Simulation summary

formula, symmetry, system, lab value, method, result
HgCdSTe, "P3m1, no. 156", "(11-20) slab, slab thickness = 4.4 Å", -, PBEsol, surface formation energy 0.2 J m⁻²
wurtzite AlP, P63mc, "(11-20) surface, 3.9 Å film", bulk AlP (phase not stated): band gap = 2.5 eV (rounded value), PBE0@PBE, calculated bandgap energy 3.7 eV
Ga6WTi, "C2/m, no. 12", "(010) slab, slab thickness = 7.6 Å", -, PBE, density of states within about 0.2 eV of the Fermi energy 0.628 states/eV per atom
ZrTaIr2Si2, Pmn21, -, -, r2SCAN, atomic volume 15 Å3/atom
Ga3Te2Se, "C2/m, no. 12", "2D sheet, 2-layer stack", -, PBE+D3(BJ), ionization potential (IP) 5.1 eV
GaScN2, "P3m1, no. 156", "(11-20) slab, slab thickness = 8.4 Å", -, HSE03, ionization potential (IP) 4.8 eV
SnSi5, "P3m1, no. 156", "(11-20) slab, H-capped slab of thickness 4.0 Å", -, PBE, ionization potential (IP) 5.1 eV
GeSe2, "I-42d, no. 122", "neutral Ge-on-Se antisite defect, 24-atom supercell, Se-rich conditions", -, PBE, formation energy 2.0 eV